First-principles data

1. wurtzite-structure AlN containing 8.33 at.% zinc and 8.33 at.% titanium relative to total cations, (0001) film, -3% biaxial strain, one Al40Zn4Ti4N48 SQS, lowest-barrier unconstrained switching path found, 48 f.u.: r2SCAN (remark: not checked against measurements; may be too low) polarization switching barrier 85.7 meV per formula unit
2. amorphous InGaZnO_x (In/Ga/Zn molar ratio 2/3/1), O atom (bonded to 2 In and 1 Ga; to 2 In and 2 Ga without the defect; 3.92 Å from the defect) at interstitial H (charge -1; as a hydroxyl; nearest metals Ga at 2.4 Å, Ga at 2.5 Å, In at 2.6 Å, Ga at 2.7 Å and In at 2.9 Å): LAK on r2SCAN geometries (remark: such values missed their lab check; a learned potential made the glass; it may ionize in a larger cell; metals trap two of the electrons, and in HSE06 such forms are almost never as stable as charge +1) ¹⁷O quadrupole coupling C_Q (eQV_zz/h) 3.37 MHz